Simulation summary

O* on Ir(211) with 7.3 pre-adsorbed CO* per nm², cell cross-section 1.09 nm^2 by RPBE//rev-vdW-DF2 (remark: the same calculation in rev-vdW-DF2 missed its lab check on clean surfaces; the layer rearranges into a higher form than its reference, and a lower one may exist; the layer has a lower arrangement that the search missed) -> formation energy (against H2O(g) and H2(g)) 0.67 eV, change in adsorption energy from the clean surface (positive if weaker) 0.60 eV